Neutral Va$_{\mathrm{Te}}$ in vacancy-ordered double perovskite Cs$_{2}$TeBr$_{6}$ (No. 225) (36-site supercell, all Δμ = 0 relative to the elemental phases) was studied in r2SCAN+D4, where its defect formation enthalpy ΔH$_{f}$ equals 4.15 eV.

Within PET-OMat-S (machine-learned potential), a neutral Sn-on-Bi antisite in La3Sn4Bi (I4/mcm) (32-atom cell, from the pure elements) is found to have a defect formation enthalpy ΔH$_{f}$ of 0.24 eV.

Neutral Va$_{\mathrm{Co}}$ (12-fold site) in Zr$_{4}$Co$_{7}$Ge$_{3}$Si$_{3}$ (No. 160) (34-site supercell, all Δμ = 0 relative to the elemental phases) was studied in BEEF-vdW (remark: doubtful: it includes the strain energy of another functional's geometry), where its defect formation enthalpy ΔH$_{f}$ equals 1.90 eV.

Within DFT (r2SCAN), neutral Ga$_{\mathrm{i}}$ in ordered Ga$_{0.5}$Al$_{0.5}$As (No. 6) (48-site supercell, all Δμ = 0 relative to the elemental phases) is found to have a defect formation enthalpy ΔH$_{f}$ of 3.40 eV.